DFT results

Within DFT (PBEsol), substitutional Pt on the Pd site in BaPdZn2 (#63) (1 in 8) is found to have a density of states within about 0.4 eV of the Fermi energy of 0.476 states/eV per atom.
Co2AlSi2 (P-3m1) was studied in TM, where its density of states within about 0.4 eV of the Fermi energy equals 0.338 states/eV per atom.
A neutral missing In atom (next to 12 Cu) in NiCu5In2 (#123) (32-atom cell) was studied in HSE06 hybrid DFT, where its density of states within about 0.4 eV of the Fermi energy equals 0.288 states/eV per atom.
Substitutional Mn on the Fe site (next to 8 Fe) in Fe5Si3 (#229) (20% Mn) was studied in r2SCAN meta-GGA, where its density of states within about 0.4 eV of the Fermi energy equals 0.320 states/eV per atom, its spin polarization ratio near the Fermi energy equals 93.39 %, its total spin moment per cell equals 3 μB and its largest single-site spin moment (m_max) equals 2.850 μB.
Within r²SCAN+D3(BJ)-ATM, a neutral missing Ti atom (12-fold site) in Ti6BP2 (#189) (27-atom cell) is found to have a density of states within about 0.4 eV of the Fermi energy of 0.608 states/eV per atom.
Within DFT (PBEsol), merenskyite (PdTe2) is found to have a density of states within about 0.4 eV of the Fermi energy of 0.475 states/eV per atom.
Ir4PtAl5 (#123) was studied in r2SCAN meta-GGA, where its density of states within about 0.4 eV of the Fermi energy equals 0.198 states/eV per atom.
Substitutional Bi on the Sc site (8-fold site) in Sc5Si3 (#193) (5% Bi) was studied in DFT (PBEsol), where its density of states within about 0.4 eV of the Fermi energy equals 0.703 states/eV per atom.
Within r2SCAN meta-GGA, neutral antisite Ir on the W sublattice in NbWIr2 (#47) (32-atom cell) is found to have a density of states within about 0.4 eV of the Fermi energy of 0.637 states/eV per atom.
Within r2SCAN meta-GGA, a neutral missing Al atom (site 1 of 9) in PtNiAl3 (#156) (45-atom cell) is found to have a density of states within about 0.4 eV of the Fermi energy of 0.262 states/eV per atom.
Substitutional Cd on the Mn site in Cu3Au-type MnNi3 (1 in 8) was studied in GAM, where its density of states within about 0.4 eV of the Fermi energy equals 1.035 states/eV per atom, its spin polarization ratio near the Fermi energy equals -46.24 %, its total spin moment per cell equals 38.18 μB and its largest single-site spin moment (m_max) equals 3.602 μB.
B substituting for C in CaLa2CBi (P4/mmm) (25% B) was studied in BEEF-vdW, where its density of states within about 0.4 eV of the Fermi energy equals 0.593 states/eV per atom.
Within r2SCAN meta-GGA, Zr2TaNb2Fe (C2/m) is found to have a density of states within about 0.4 eV of the Fermi energy of 0.829 states/eV per atom and an enthalpy of mixing ΔH_mix from the R-3m end members Zr2Nb3Fe and Zr2Ta3Fe of 0.673 meV atom⁻¹.
Within r2SCAN meta-GGA, neutral antisite Sb on the Hf sublattice in Hf3Ti7Ga3Sb3 (#189) (32-atom cell) is found to have a density of states within about 0.4 eV of the Fermi energy of 0.755 states/eV per atom.
Neutral antisite Ca on the Pt sublattice (site 1 of 3) in Ca2Pt4Al3Si (#115) (30-atom cell) was studied in TM, where its density of states within about 0.4 eV of the Fermi energy equals 0.468 states/eV per atom.
Substitutional Ta on the Hf site (6-fold site) in Hf5Si4 (#92) (1 in 20) was studied in r²SCAN+SOC, where its density of states within about 0.4 eV of the Fermi energy equals 0.456 states/eV per atom.